Calculated properties

| Crystal | Symmetry | Functional | Result |
|---|---|---|---|
| GaAl2B3N3P3 | #157 | PBE+D3(BJ) | unit-cell edge length a 5.493 Å; lattice parameter c 6.585 Å |
| YNi2Si2 | I4/mmm | r2SCAN meta-GGA | N(E) within ~0.2 eV of EF 0.583 states/eV per atom |